amorphous In-Ga-Zn-O (In:Ga:Zn = 2:3:1), Ga atom (neighbours O at 1.81, 1.81, 1.86 and 1.88 Å; nearest metal Zn at 3.15 Å; 4.67 Å from the defect) at an O vacancy (charge +1; the missing O was bonded to 2 Ga and 1 Zn; nearest metals Ga at 1.8 Å, Ga at 1.8 Å, Zn at 2.7 Å, Ga at 3.5 Å and Zn at 3.5 Å); r²SCAN (remark: not checked against measurements; a learned potential made the glass; this method's Ga and In couplings were 30 to 70% too small in two measured radicals; the isotropic part lacks core polarization; this form is never the stable one in HSE06); ⁶⁹Ga isotropic hyperfine coupling constant: 31.8 MHz; ⁶⁹Ga principal HFCC (smallest in magnitude): 29.1 MHz; ⁶⁹Ga HFC tensor principal value of intermediate magnitude: 29.7 MHz; ⁶⁹Ga hyperfine principal value (largest in magnitude): 36.5 MHz
low-density a-InGaZnO4 model with ρ = 5.53 g·cm⁻³, Ga atom (neighbours O at 1.80, 1.91, 1.94 and 1.95 Å; nearest metal Zn at 2.79 Å; 2.25 Å from the defect) at an O vacancy holding two H (charge +1; as two H on metals; the missing O was bonded to 2 In, 1 Ga and 1 Zn; nearest metals Ga at 1.7 Å, Zn at 2.0 Å, In at 2.6 Å, In at 2.9 Å and Ga at 3.1 Å); r²SCAN (remark: a learned potential made the glass; the structure isn't a minimum in HSE06; this method's Ga and In couplings were 30 to 70% too small in two measured radicals; the isotropic part lacks core polarization; this form is never the stable one in HSE06); ⁶⁹Ga isotropic hyperfine coupling constant: -80.6 MHz; ⁶⁹Ga principal HFCC (smallest in magnitude): -66.9 MHz; ⁶⁹Ga HFC tensor principal value of intermediate magnitude: -86.7 MHz; ⁶⁹Ga hyperfine principal value (largest in magnitude): -88.2 MHz
amorphous gallium zinc oxide with an atomic Ga:Zn ratio of 5:1, Ga atom (neighbours O at 1.85, 1.87, 1.88 and 1.89 Å; nearest metal Ga at 2.89 Å; 3.44 Å from the defect) at an O vacancy (charge +1; the missing O was bonded to 3 Ga; nearest metals Ga at 1.8 Å, Ga at 1.9 Å, Ga at 2.5 Å, Zn at 3.1 Å and Ga at 3.4 Å); LAK on r2SCAN geometries (remark: not checked against measurements; a learned potential made the glass; the isotropic part lacks core polarization; this form is never the stable one in HSE06); ⁶⁹Ga isotropic hyperfine coupling constant: 92.0 MHz; ⁶⁹Ga principal HFCC (smallest in magnitude): 89.0 MHz; ⁶⁹Ga HFC tensor principal value of intermediate magnitude: 90.0 MHz; ⁶⁹Ga hyperfine principal value (largest in magnitude): 98.0 MHz
amorphous In-Ga-Zn-O (In:Ga:Zn = 1:3:6), Ga atom (neighbours O at 1.89, 1.90, 1.92 and 1.92 Å; nearest metal Zn at 2.88 Å; 1.65 Å from the defect) at an O vacancy (charge +1; the missing O was bonded to 1 In, 2 Ga and 1 Zn; nearest metals Ga at 1.7 Å, Zn at 1.9 Å, In at 2.5 Å, Ga at 2.7 Å and Ga at 3.0 Å); HSE06 on r2SCAN geometries (remark: not checked against measurements; a learned potential made the glass; it may ionize in a larger cell; this method's Ga and In couplings were 30 to 70% too small in two measured radicals; the isotropic part lacks core polarization; this form is never the stable one in HSE06); ⁶⁹Ga isotropic hyperfine coupling constant: 481 MHz; ⁶⁹Ga principal HFCC (smallest in magnitude): 464 MHz; ⁶⁹Ga HFC tensor principal value of intermediate magnitude: 466 MHz; ⁶⁹Ga hyperfine principal value (largest in magnitude): 513 MHz
amorphous In-Ga oxide (In:Ga = 1:5), Ga atom (neighbours O at 1.80, 1.83 and 1.85 Å; nearest metal Ga at 2.89 Å; 2.4 Å from the defect) with the most spin in its sphere at an O vacancy holding one H (charge 0; as H on metal; the missing O was bonded to 3 Ga; nearest metals Ga at 1.8 Å, Ga at 1.8 Å, Ga at 2.4 Å, Ga at 3.4 Å and Ga at 3.5 Å); LAK on r2SCAN geometries (remark: not checked against measurements; a learned potential made the glass; the isotropic part lacks core polarization; this form is never the stable one in HSE06); ⁶⁹Ga isotropic hyperfine coupling constant: 1113 MHz; ⁶⁹Ga principal HFCC (smallest in magnitude): 1043 MHz; ⁶⁹Ga HFC tensor principal value of intermediate magnitude: 1045 MHz; ⁶⁹Ga hyperfine principal value (largest in magnitude): 1252 MHz
amorphous In-Ga-Zn-O (In:Ga:Zn = 1:3:2), Ga atom (neighbours O at 1.81, 1.87, 1.88 and 1.88 Å; nearest metal Zn at 2.89 Å; 3.08 Å from the defect) at interstitial H (charge 0; as H on metal; nearest metals Zn at 1.9 Å, In at 2.2 Å, Ga at 2.2 Å, Ga at 3.1 Å and Ga at 3.3 Å); HSE06 on r2SCAN geometries (remark: a learned potential made the glass; the structure isn't a minimum in HSE06; this method's Ga and In couplings were 30 to 70% too small in two measured radicals; the isotropic part lacks core polarization; this form is never the stable one in HSE06); ⁶⁹Ga isotropic hyperfine coupling constant: -20.5 MHz; ⁶⁹Ga principal HFCC (smallest in magnitude): -19.7 MHz; ⁶⁹Ga HFC tensor principal value of intermediate magnitude: -20.4 MHz; ⁶⁹Ga hyperfine principal value (largest in magnitude): -21.5 MHz
amorphous In-Ga-Zn-O (In:Ga:Zn = 1:2:1), Ga atom (neighbours O at 1.81, 1.81 and 1.85 Å; H at 1.71 Å; nearest metal Ga at 3.09 Å; 1.71 Å from the defect) at interstitial H (charge 0; as H on metal; nearest metals Ga at 1.7 Å, Ga at 2.7 Å, In at 2.9 Å, Ga at 3.0 Å and Ga at 3.1 Å); HSE06 on r2SCAN geometries (remark: a learned potential made the glass; this method's Ga and In couplings were 30 to 70% too small in two measured radicals; the isotropic part lacks core polarization; this form is never the stable one in HSE06); ⁶⁹Ga isotropic hyperfine coupling constant: -297 MHz; ⁶⁹Ga principal HFCC (smallest in magnitude): -209 MHz; ⁶⁹Ga HFC tensor principal value of intermediate magnitude: -338 MHz; ⁶⁹Ga hyperfine principal value (largest in magnitude): -343 MHz
a-Ga2O3, Ga atom (neighbours O at 1.82, 1.83 and 1.83 Å; nearest metal Ga at 2.61 Å; 4.83 Å from the defect) with the most spin in its sphere at an O vacancy holding one H (charge 0; as H on metal; the missing O was bonded to 3 Ga; nearest metals Ga at 1.7 Å, Ga at 1.8 Å, Ga at 2.4 Å, Ga at 3.0 Å and Ga at 3.2 Å); r²SCAN (remark: not checked against measurements; a learned potential made the glass; this method's Ga and In couplings were 30 to 70% too small in two measured radicals; the isotropic part lacks core polarization; this form is never the stable one in HSE06); ⁶⁹Ga isotropic hyperfine coupling constant: 1107 MHz; ⁶⁹Ga principal HFCC (smallest in magnitude): 1044 MHz; ⁶⁹Ga HFC tensor principal value of intermediate magnitude: 1044 MHz; ⁶⁹Ga hyperfine principal value (largest in magnitude): 1234 MHz
amorphous In-Ga oxide (In:Ga = 1:2), Ga atom (neighbours O at 1.79, 1.83 and 1.88 Å; nearest metal Ga at 2.85 Å; 1.74 Å from the defect) at an O vacancy (charge +1; the missing O was bonded to 2 Ga; nearest metals Ga at 1.7 Å, Ga at 1.9 Å, Ga at 2.6 Å, In at 3.3 Å and In at 3.6 Å); r²SCAN (remark: not checked against measurements; a learned potential made the glass; this method's Ga and In couplings were 30 to 70% too small in two measured radicals; the isotropic part lacks core polarization; this form is never the stable one in HSE06); ⁶⁹Ga isotropic hyperfine coupling constant: 668 MHz; ⁶⁹Ga principal HFCC (smallest in magnitude): 612 MHz; ⁶⁹Ga HFC tensor principal value of intermediate magnitude: 619 MHz; ⁶⁹Ga hyperfine principal value (largest in magnitude): 772 MHz
amorphous indium gallium oxide with an atomic In:Ga ratio of 1:1, Ga atom (neighbours O at 1.82, 1.84, 1.86 and 2.19 Å; nearest metal Ga at 2.90 Å; 2.09 Å from the defect) at an O vacancy (charge +1; the missing O was bonded to 3 Ga; nearest metals Ga at 1.9 Å, Ga at 2.1 Å, Ga at 2.3 Å, Ga at 3.3 Å and In at 3.4 Å); HSE06 on r2SCAN geometries (remark: not checked against measurements; a learned potential made the glass; the structure isn't a minimum in HSE06; it may ionize in a larger cell; this method's Ga and In couplings were 30 to 70% too small in two measured radicals; the isotropic part lacks core polarization; this form is never the stable one in HSE06); ⁶⁹Ga isotropic hyperfine coupling constant: 279 MHz; ⁶⁹Ga principal HFCC (smallest in magnitude): 264 MHz; ⁶⁹Ga HFC tensor principal value of intermediate magnitude: 265 MHz; ⁶⁹Ga hyperfine principal value (largest in magnitude): 309 MHz
amorphous gallium zinc oxide with an atomic Ga:Zn ratio of 1:1, Ga atom (neighbours O at 1.87, 1.89 and 1.89 Å; nearest metal Zn at 3.07 Å; 1.91 Å from the defect) with the most spin in its sphere at an O vacancy holding one H (charge 0; as H on metal; the missing O was bonded to 2 Ga and 1 Zn; nearest metals Ga at 1.9 Å, Ga at 1.9 Å, Zn at 2.0 Å, Ga at 3.6 Å and Ga at 3.6 Å); LAK on r2SCAN geometries (remark: not checked against measurements; a learned potential made the glass; it may ionize in a larger cell; the isotropic part lacks core polarization; this form is never the stable one in HSE06); ⁶⁹Ga isotropic hyperfine coupling constant: 3685 MHz; ⁶⁹Ga principal HFCC (smallest in magnitude): 3612 MHz; ⁶⁹Ga HFC tensor principal value of intermediate magnitude: 3613 MHz; ⁶⁹Ga hyperfine principal value (largest in magnitude): 3832 MHz
amorphous gallium zinc oxide with an atomic Ga:Zn ratio of 1:5, Ga atom (neighbours O at 1.83, 1.84 and 1.90 Å; nearest metal Zn at 2.72 Å; 1.83 Å from the defect) with the most spin in its sphere at an O vacancy (charge +1; the missing O was bonded to 1 Ga and 3 Zn; nearest metals Ga at 1.8 Å, Zn at 2.3 Å, Zn at 2.3 Å, Zn at 2.4 Å and Zn at 3.5 Å); HSE06 on r2SCAN geometries (remark: not checked against measurements; a learned potential made the glass; this method's Ga and In couplings were 30 to 70% too small in two measured radicals; the isotropic part lacks core polarization; this form is never the stable one in HSE06); ⁶⁹Ga isotropic hyperfine coupling constant: 1726 MHz; ⁶⁹Ga principal HFCC (smallest in magnitude): 1656 MHz; ⁶⁹Ga HFC tensor principal value of intermediate magnitude: 1658 MHz; ⁶⁹Ga hyperfine principal value (largest in magnitude): 1865 MHz